DFT results

Crystal; Symmetry; Theory; Result
Pt6Sn2B; C2/m, no. 12; r²SCAN; "imaginary dielectric function ε_2 (interband only) at 0.5 eV 75; imaginary dielectric function ε_2 (interband only) at 0.75 eV 42; imaginary dielectric function ε_2 (interband only) at 1 eV 29; imaginary dielectric function ε_2 (interband only) at 1.25 eV 27; imaginary dielectric function ε_2 (interband only) at 1.5 eV 24; imaginary dielectric function ε_2 (interband only) at 2 eV 23"
La6CoGe2S14; P3, no. 143; r²SCAN; formation enthalpy -1.84 eV/atom
orthorhombic strontium cerate; -; r²SCAN; "B/G ratio 2.26; longitudinal sound velocity 5.83 km/s; speed of sound (transverse waves) 3.08 km/s; mean sound velocity v_m 3.44 km/s; Debye temperature 407 K; minimum lattice thermal conductivity κ_min 1.1 W/m-K"
CaY2Ni4Al2; C2/m, no. 12; r²SCAN; "imaginary dielectric function ε_2 (interband only) at 0.5 eV 89; imaginary dielectric function ε_2 (interband only) at 0.75 eV 49; imaginary dielectric function ε_2 (interband only) at 1 eV 35; imaginary dielectric function ε_2 (interband only) at 1.25 eV 23; imaginary dielectric function ε_2 (interband only) at 1.5 eV 17; imaginary dielectric function ε_2 (interband only) at 2 eV 15"